First-principles data

LiAl7Si2N10 in No. 4; DD-r2SCANH; calculated E_gap 6.53 eV
CaAl2Se4 in Fddd; r2SCAN meta-GGA; crystal density 3.83 g/cm3; energy above the convex hull of competing phases -25 meV per atom; E_coh 4.18 eV per atom
TaH in P4/nmm; DFT (PBEsol); volume 10.1 A^3/atom
NaHg2Cd in Cmcm; PET-MAD, Reuss's bound at 300 K (on a structure that the potential relaxed and DFT didn't); Reuss-averaged bulk modulus B_R at 300 K (ML potential) 25 GPa